Calculated properties

- fluorine interstitial defect in a-Ga-Zn-O, Ga/Zn = 5/1, site occupied as fluoride at defect charge -1, F shared by two Ga cations 2.08 and 2.13 Å away, electron chemical potential at the CBM, ½F2 reference state: hybrid DFT (HSE06) (remark: a learned potential made the glass; not checked against measurements; one site in one model) ΔE_f (charge -1) -3.92 eV
- amorphous InGaO_x (In/Ga = 1/5), Ga atom (neighbours O at 1.83, 1.84, 1.88 and 1.94 Å; nearest metal Ga at 2.80 Å; 2.63 Å from the defect) at interstitial H (charge 0; as H on metal; nearest metals Ga at 2.1 Å, Ga at 2.1 Å, Ga at 2.6 Å, Ga at 3.0 Å and Ga at 3.1 Å): DFT (r2SCAN) (remark: a learned potential made the glass; this method's Ga and In couplings were 30 to 70% too small in two measured radicals; the isotropic part lacks core polarization; this form is never the stable one in HSE06) Ga-69 isotropic HFCC -27.6 MHz, ⁶⁹Ga principal hyperfine coupling (smallest in magnitude) -27.2 MHz, principal ⁶⁹Ga hyperfine coupling constant of intermediate magnitude -27.4 MHz, ⁶⁹Ga hyperfine coupling A_zz (largest-magnitude principal value) -28.3 MHz
- amorphous C96H54 (a-C:H, [H] = 36 at.%), reaction C=C + H2O → C(OH)-CH of one molecule with one C=C bond, at one 1.34 Å bond picked as typical, with the attacked C bonded to 1 H and 2 C, and the double bond's other C to 1 H and 2 C at angles of 119° and 121° to the bond: r2SCAN+rVV10 (remark: not checked against measurements; the glass is a bond-switching model) reactant complex energy with respect to the isolated molecule and the empty glass 0.05 eV
- the gas-phase reaction NbH3Cp2 → NbH2Cp2 + H: a collision-limit estimate on ωB97M-V//PBE0-D3(BJ) with Lindemann falloff (remark: not checked against measurements) log₁₀ k_ub (s⁻¹), upper bound at T = 300 °C and p(N2) = 100 Pa -5.7
- reaction RhCp(CO)2* + O* → Rh(CO)2* + cyclo[CH(O)CHCHCHCH]* on Rh(111) precovered with 5.1 O per nm², 1.57 nm² of surface per periodic cell: r2SCAN+rVV10//rev-vdW-DF2 (remark: the same calculation in rev-vdW-DF2 missed its lab check on clean surfaces' barriers; the barrier may be too low, as DFT didn't follow the whole path; DFT didn't follow the whole path; the slab's lower magnetic state isn't used) energy barrier measured from the isolated adsorbed reactants 2.45 eV
- amorphous InGaZnO4 of low density (5.53 g/cm³), H atom (neighbours Zn at 1.62 Å (which has 3 O), Zn at 1.69 Å (3 O); nearest O at 2.75 and 2.84 Å) at an O vacancy holding one H (charge 0; as H on metal; the missing O was bonded to 1 In and 2 Zn; nearest metals Zn at 1.3 Å, Zn at 2.1 Å, In at 2.1 Å, Ga at 3.1 Å and Zn at 3.7 Å): LAK on r2SCAN geometries (remark: not checked against measurements; a learned potential made the glass; it may ionize in a larger cell; this form is never the stable one in HSE06) ¹H isotropic hyperfine coupling constant 102 MHz, ¹H hyperfine interaction along the principal axis of weakest coupling 100 MHz, intermediate-magnitude principal value of the ¹H hyperfine tensor 100 MHz, ¹H hyperfine coupling tensor principal component (largest in magnitude) 107 MHz
- the gas-phase dissociative ionization e⁻ + Al(EtCp)Me → Al(EtCp)⁺ + CH3 + 2 e⁻: r2SCAN-D4//ωB97X-D3(BJ) (remark: not checked against measurements) thermochemical threshold E_th(0 K) 8.30 eV
- gas-phase reaction of RhCl(CO)2 with CH3OH giving the oxidative-addition product RhH(CH3O)Cl(CO)2: ωB97X-D3(BJ) ΔS_r(T = 298 K, P = 1 bar) -167.5 J/(mol K), vibrational zero-point term in Δ_rH -1.6 kJ/mol
- V_O defect in the interface region of a-Al2O3 on a-In3GaZn2O8, 1.4 Å into the amorphous Al2O3 from interface 2, total charge +2, reaction: H in the O vacancy + H on a nearby anion → the vacancy + H2: r2SCAN + harmonic transition-state theory (remark: one path at one site in one model; the reactants have a lower arrangement; only H's modes are counted, with one too many at the saddle; no tunnelling; not checked against measurements) KIE (k_H/k_D) of the forward reaction at 125 °C 1.9, KIE (k_H/k_D) of the forward reaction at 400 °C 1.3
- reaction Ir(CO)(N2)(g) + e⁻ → Ir(N2)(g) + CO⁺(g) + 2e⁻: B2GP-PLYP-D3(BJ)//ωB97X-D3(BJ) (remark: not checked against measurements) thermochemical threshold E_th(0 K) 17.04 eV
- gas-phase reaction AsH3 + NH3 → AsH2(NH2) + H2: transition-state theory on ωB97M(2)//PBE0-D3(BJ) (remark: not checked against measurements; the barrier from the reactants' complex may be much higher) log10(k_obs/s⁻¹) under pseudo-first-order conditions, 100 Pa co-reactant, 200 °C -24.6, log10(k_obs/s⁻¹) under pseudo-first-order conditions, 100 Pa co-reactant, 300 °C -19.7, log10(k_obs/s⁻¹) under pseudo-first-order conditions, 100 Pa co-reactant, 400 °C -16.2
- gaseous SbCl2(SH), name: dichloro(sulfanyl)antimony: ωB97X-D3(BJ) Hirshfeld atomic charge of Sb 0.44 e, net charge on each Cl atom from Hirshfeld population analysis -0.18 e, q_Hirshfeld(SH) -0.08 e
- OH-terminated amorphous Al2O3 (7.2 OH nm⁻²), (tert-butyl)(dimethylamino)dimethylsilane adsorbed, cell footprint 1.11 nm²: optB88-vdW//r2SCAN+rVV10 (remark: not checked against measurements; one patch of a glass that a learned potential made; the slab has a lower form) ΔE_ads for the molecularly adsorbed state (negative = stable) -1.25 eV
- dissociative electron attachment to gas-phase SnH3Cl yielding H⁻ and SnH2Cl: CCSD(T)//ωB97X-D3(BJ) (remark: not checked against measurements) thermochemical threshold E_th(0 K) 2.45 eV
- gas-phase dissociative electron attachment e⁻ + Mo(PhEt)(CO)2 → Mo(CO)2⁻ + PhEt, PhEt: ethylbenzene: PBE0-D3(BJ)//ωB97X-D3(BJ) (remark: not checked against measurements) thermochemical threshold E_th(0 K) 1.73 eV
- interstitial Na atom in hydrogenated amorphous carbon (a-C:H) containing 36 at.% H, q = 0, ensemble mean over amorphous models, lowest-energy site in each: DFT (r2SCAN) (remark: not checked against measurements; the glass is a bond-switching model; charge or spin leaves the guest in some cells) heat of solution relative to bulk Na 0.43 eV, E_sol (ref. free Na atom) -0.65 eV